DFT results

Cs3LaP2S8 (P21, No. 4) by r2SCAN+rVV10 => Bader volume averaged over Cs sites 37.2 Å³, Bader volume averaged over La sites 21.0 Å³, Bader volume averaged over P sites 9.9 Å³, Bader volume averaged over S sites 31.7 Å³
Sr3Cu2O4I2 (I4/mmm, No. 139) by r2SCAN+U+rVV10 => Bader volume averaged over Sr sites 16.4 Å³, Bader volume averaged over Cu sites 11.5 Å³, Bader volume averaged over O sites 12.8 Å³, Bader volume averaged over I sites 44.0 Å³
CaInIrO6 (P-31c, No. 163) by r²SCAN => Bader volume averaged over Ca sites 12.3 Å³, Bader volume averaged over In sites 12.0 Å³, Bader volume averaged over Ir sites 10.1 Å³, Bader volume averaged over O sites 14.3 Å³
Li4VI6F (Cm) by r2SCAN+U+rVV10 => Bader volume averaged over Li sites 3.9 Å³, Bader volume averaged over V sites 11.7 Å³, Bader volume averaged over I sites 48.9 Å³, Bader volume averaged over F sites 17.4 Å³